Compound & Space group & System & Functional & Remark & Result \\
\hline
Ta3 Te4 & P6$_3$/m, No. 176 & - & MACE-MPA-0 (machine-learned potential) & - & formation energy from the elements -0.29 eV/atom \\
Mn6WCr & Amm2 & - & MACE-MPA-0 (machine-learned potential) & - & mean atomic volume 12.0 A^3/atom \\
Pt1 Rh2 & I4/mmm, No. 139 & (100) slab, 8.1 Å slab & HSE & - & calculated band-gap energy 0.00 eV \\
Au2Ag3 & C2/m & (001) surface, 13.6 Å film & vdW-DF-cx & doubtful: it includes the strain energy of another functional's geometry & surface energy per unit area 1.48 J m-2 \\
Ca1 Cl6 Cs1 Mn1 & C2, No. 5 & iodine at the chlorine position (I$_{\mathrm{Cl}}$) (site 1 of 3), substituted fraction x = 1/18 & HSE & - & calculated largest E$_g$ near the Fermi energy 2.190 eV; calculated E$_{LUMO}$ − E$_{HOMO}$ 1.744 eV; net μ$_{spin}$ per cell 12 μB; maximum local spin moment 4.002 μB \\
Ga2 In2 S3 Te3 & Cm, No. 8 & - & rev-vdW-DF2 & - & median energy of optical excitations 3.571 eV; alloy formation enthalpy from the Cmc21 parent compounds InGaS$_3$ and InGaTe$_3$ 56.87 meV atom⁻¹ \\
Cs1 Rb1 S4 Sb2 & C2, No. 5 & (100) slab, 11.8 Å slab & HSEsol & - & EA 2.63 eV \\
CoC$_4$N$_2$H$_8$O$_4$ & C2/m, No. 12 & two-dimensional structure, 1 monolayer & HSE06+D3 & doubtful: two programs disagree under rVV10 & calculated band-gap energy 4.22 eV \\
Ag2 Al2 Co1 & R3m, No. 160 & (11-20) slab, 7.0 Å slab & GGA-PBEsol & - & net magnetization 0.28 μB per atom \\
S1 Se3 Si1 Sn2 & Cm, No. 8 & - & GGA-PBEsol & - & mean atomic volume 27.9 A^3/atom \\
Cs3 K2 Rb1 Sb2 & P3m1, No. 156 & - & GGA-PBEsol & - & C$_{33}$ 22.02 GPa; C$_{44}$ 4.97 GPa; Poisson's ratio ν$_H$ in the Hill approximation 0.267; longitudinal wave velocity of the polycrystalline aggregate 2.358 km/s; polycrystalline shear wave velocity 1.329 km/s; Θ$_D$ (elastic) 121.3 K \\
Cu2 Hf2 Pd1 & P4/mbm, No. 127 & (100) slab, 13.6 Å slab & r²SCAN & - & work function φ 3.75 eV \\
Cu1 Ni3 Y2 & P6$_3$/mmc, No. 194 & neutral vacant nickel site (Va$_{\mathrm{Ni}}$), 36-atom host supercell & vdW-DF2 & - & near-Fermi-level density of states (DOS, window half-width ≈ 0.4 eV) 0.625 states/eV per atom \\
S3 Se1 Ta1 W1 & Pm, No. 6 & - & rVV10 & - & bulk elastic modulus 55 GPa \\
Ge1 S3 Sc5 Se2 & C2/m, No. 12 & - & PET-OMAD-S (machine-learned potential) & - & formation energy from the elements -1.73 eV/atom \\
Be1 I4 Zn1 & I222, No. 23 & copper at the zinc position (Cu$_{\mathrm{Zn}}$), substituted fraction x = 1/8 & rVV10 & - & calculated largest E$_g$ near the Fermi energy 2.289 eV; calculated E$_{LUMO}$ − E$_{HOMO}$ 0.000 eV \\